We ran PBEsol ΔSCF on r2SCAN+rVV10 geometries on a Cl atom (bonded to 3 Co of the surface; one of 2 alike) of reacted Si(nPr)Cl3 (split into C3H7ClSi (on Co) and 2 × Cl (on Co)) on Co(0001) (clean surface) (coverage 1.19 per nm²) (remark: not checked against measurements; other products may be lower) and found that its core-level Cl 2p3/2 binding-energy shift (relative to Cl bonded to Si in gaseous Si(nPr)Cl3, after adding the adsorbate-free surface's work function) is -2.24 eV.

When a Cl atom (bonded to 3 In of the surface) of reacted MoO2Cl2 (split into ClMoO2 (on In and O) and Cl (on In)) on (111)-oriented bixbyite In₂O₃ with a bare surface (coverage 0.56 per nm²) is calculated with r2SCAN ΔSCF on r2SCAN+rVV10 geometries (remark: not checked against measurements; other products may be lower), the Cl 2p3/2 binding energy shift relative to Cl bonded to Mo in gas-phase MoO₂Cl₂ is -2.23 eV, the initial-state contribution to the Cl 2p3/2 core-level shift relative to Cl bonded to Mo in gas-phase MoO₂Cl₂ is -0.70 eV and the final-state component ΔE_final of the Cl 2p3/2 shift from Cl bonded to Mo in MoO₂Cl₂ gas is -1.53 eV.

We ran PBEsol ΔSCF on r2SCAN+rVV10 geometries on a Cl atom (in Cl3Hf; bonded to Hf, and to Ru of the surface) of reacted HfCl4 (split into Cl3Hf (on Al and Ru) and Cl (on Al and Ru)) on bare RuAl(110) (coverage 1.00 per nm²) (remark: not checked against measurements; other products may be lower) and found that its Cl 2p3/2 binding energy shift relative to Cl bonded to Hf in gas-phase HfCl₄ (work function of the adsorbate-free surface added) is -2.35 eV.

When a Cl atom (in CH3Cl2Si; bonded to Si; one of 2 alike) of reacted SiMeCl3 (split into CH3Cl2Si (on O) and Cl (with no bond to the surface)) on am-Al₂O₃ with a surface OH concentration of 7.2 per nm² (coverage 0.90 per nm²) is calculated with r2SCAN ΔSCF on r2SCAN+rVV10 geometries (remark: not checked against measurements; one small patch, and a learned potential made the glass; the surface is metastable, as it has a lower form; other products may be lower), the core-level Cl 2p3/2 binding-energy shift (relative to Cl bonded to Si in gaseous SiMeCl3) is -1.23 eV, the initial-state part of the Cl 2p3/2 shift (relative to Cl bonded to Si in gaseous SiMeCl3) is -0.58 eV and the final-state (screening) part of the Cl 2p3/2 shift (relative to Cl bonded to Si in gaseous SiMeCl3) is -0.65 eV.

When a Cl atom (in Cl3Hf; bonded to Hf) of the adsorbed product of the step O-H* + HfCl4 → O-HfCl3* + HCl on hydroxylated monoclinic HfO₂(1̄11) surface (2.3 terminal OH/nm², 2.3 bridging OH/nm²) (coverage 0.76 per nm²) is calculated with r2SCAN ΔSCF on r2SCAN+rVV10 geometries (remark: not checked against measurements; the product may have lower forms), the Cl 2p3/2 binding energy shift relative to Cl bonded to Hf in gas-phase HfCl₄ is -2.34 eV, the initial-state contribution to the Cl 2p3/2 core-level shift relative to Cl bonded to Hf in gas-phase HfCl₄ is -1.35 eV and the final-state component ΔE_final of the Cl 2p3/2 shift from Cl bonded to Hf in HfCl₄ gas is -0.99 eV.

When a Cl atom (bonded to Si and Co of the surface) of reacted SiH3Cl (split into SiH3 (on Co and Si) and Cl (on Co and Si)) on bare CoSi2(111), ending in a Si-Co-Si trilayer (coverage 0.91 per nm²) is calculated with PBEsol ΔSCF on r2SCAN+rVV10 geometries (remark: not checked against measurements; other products may be lower), the Cl 2p3/2 binding energy shift relative to Cl bonded to Si in gas-phase SiH₃Cl (work function of the adsorbate-free surface added) is -2.19 eV.

When a Cl atom (bonded to Al, and to Ti of the surface) of intact adsorbed AlMe2Cl on clean C54 TiSi₂(001) surface (coverage 0.64 per nm²) is calculated with r2SCAN ΔSCF on r2SCAN+rVV10 geometries (remark: not checked against measurements; the thin slab distorts; the surface is metastable, as it has a lower form; at best metastable, as a reacted form is lower), the core-level Cl 2p3/2 binding-energy shift (relative to Cl bonded to Al in gaseous AlMe2Cl, after adding the adsorbate-free surface's work function) is -2.15 eV, the initial-state part of the Cl 2p3/2 shift (relative to Cl bonded to Al in gaseous AlMe2Cl, after adding the adsorbate-free surface's work function) is 0.45 eV and the final-state (screening) part of the Cl 2p3/2 shift (relative to Cl bonded to Al in gaseous AlMe2Cl, after adding the adsorbate-free surface's work function) is -2.60 eV.

We ran PBEsol ΔSCF on r2SCAN+rVV10 geometries on a Cl atom (in Cl3MoO; bonded to Mo, and to 2 Mo of the surface; one of 2 alike) of the adsorbed product of the step MoOCl4 → MoOCl3* + Cl* on bare Mo(110) (coverage 0.89 per nm²) (remark: not checked against measurements; the product may have lower forms) and found that its Cl 2p3/2 binding energy shift relative to Cl bonded to Mo in gas-phase MoOCl₄ (work function of the adsorbate-free surface added) is -1.83 eV.

We ran PBEsol ΔSCF on r2SCAN+rVV10 geometries on a Cl atom (bonded to Si, and to W of the surface; one of 3 alike) of intact adsorbed SiHCl3 on W(110) (clean surface) (coverage 0.88 per nm²) (remark: not checked against measurements; at best metastable, as a reacted form is lower) and found that its Cl 2p3/2 binding energy shift relative to Cl bonded to Si in gas-phase SiHCl₃ (work function of the adsorbate-free surface added) is -0.98 eV.

We ran RPBE ΔSCF on r2SCAN+rVV10 geometries on a Cl atom (bonded to Mo, and to Ir of the surface; one of 2 alike) of intact adsorbed MoO2Cl2 on Ir(111) with one fcc-bound O atom per four top-layer Ir atoms (2×2 periodicity) (coverage 0.98 per nm²) (remark: not checked against measurements; a bond of the surface opens) and found that its Cl 2p3/2 binding energy shift relative to Cl bonded to Mo in gas-phase MoO₂Cl₂ (work function of the adsorbate-free surface added) is -2.57 eV.

We ran RPBE ΔSCF on r2SCAN+rVV10 geometries on a Cl atom (in Cl4Mo; bonded to Mo, and to Al of the surface; one of 2 alike) of the adsorbed product of the step MoCl5 → MoCl4* + Cl* on Al(111) (clean surface) (coverage 0.91 per nm²) (remark: not checked against measurements; the product may have lower forms) and found that its Cl 2p3/2 binding energy shift relative to Cl bonded to H in gas-phase HCl (work function of the adsorbate-free surface added) is -4.48 eV.

We ran r2SCAN ΔSCF on r2SCAN+rVV10 geometries on a Cl atom (in C2H6ClSi; bonded to Si) of reacted SiMe2Cl2 (split into C2H6ClSi (on Si) and Cl (on Si)) on bare Si(100) p(2×2) surface with tilted dimers (coverage 0.85 per nm²) (remark: not checked against measurements; other products may be lower) and found that its core-level Cl 2p3/2 binding-energy shift (relative to Cl bonded to Si in gaseous SiMe2Cl2) is -1.39 eV, its initial-state part of the Cl 2p3/2 shift (relative to Cl bonded to Si in gaseous SiMe2Cl2) is 0.44 eV and its final-state (screening) part of the Cl 2p3/2 shift (relative to Cl bonded to Si in gaseous SiMe2Cl2) is -1.83 eV.

We ran PBEsol ΔSCF on r2SCAN+rVV10 geometries on a Cl atom (bonded to Ti, and to 3 Ru of the surface) of intact adsorbed TiCl4 on Ru(0001)-p(2×2)-O (θ = 1/4, hcp sites) (coverage 0.99 per nm²) (remark: not checked against measurements; partly dissociated, with a bond stretched by over 18%; at best metastable, as a reacted form is lower; a bond of the surface opens) and found that its Cl 2p3/2 binding energy shift relative to Cl bonded to Ti in gas-phase TiCl₄ (work function of the adsorbate-free surface added) is -1.76 eV.

We ran r2SCAN ΔSCF on r2SCAN+rVV10 geometries on a Cl atom (bonded to 3 Rh of the surface; one of 2 alike) of reacted Si2Cl6 (split into 2 × Cl2Si (on Rh) and 2 × Cl (on Rh)) on Rh(111) (clean surface) (coverage 1.01 per nm²) (remark: not checked against measurements; other products may be lower) and found that its Cl 2p3/2 binding energy shift relative to Cl bonded to Si in gas-phase Si₂Cl₆ (work function of the adsorbate-free surface added) is -2.85 eV, its initial-state Cl 2p3/2 chemical shift referenced to Si-bonded Cl in the free Si₂Cl₆ molecule, after adding the surface's pre-adsorption work function is 0.52 eV and its Cl 2p3/2 BE shift due to final-state effects, referenced to Cl bound to Si in Si₂Cl₆ vapor (WF of the adsorbate-free surface added to the BE) is -3.37 eV.

We ran HSE06 ΔSCF on r2SCAN+rVV10 geometries on a Cl atom (in Cl3Hf; bonded to Hf) of reacted HfCl4 (split into Cl3Hf (on F, O and Zn) and Cl (on Zn)) on fluorinated wurtzite ZnO(10-10), with 11.9 F per nm² (coverage 0.75 per nm²) (remark: not checked against measurements; the surface is metastable, as it has a lower form; other products may be lower) and found that its Cl 2p3/2 binding energy shift relative to Cl bonded to Hf in gas-phase HfCl₄ is -0.91 eV.

When a Cl atom (in Cl2H2NZr; bonded to Zr; accepting an H bond from N; Cl-Zr 2.56 Å) of the adsorbed product of the step N-ZrCl3* + NH3 → N-ZrCl2(NH2)* + HCl (earlier: ZrCl4 binds at N-H and loses Cl as HCl) on β-Si₃N₄ (0001) with surface densities of 6.0 nm⁻² for NH₂ and 6.0 nm⁻² for NH (coverage 0.67 per nm²) is calculated with PBEsol ΔSCF on r2SCAN+rVV10 geometries (remark: not checked against measurements; the product may have lower forms), the Cl 2p3/2 binding energy shift relative to Cl bonded to Zr in gas-phase ZrCl₄ is -4.31 eV.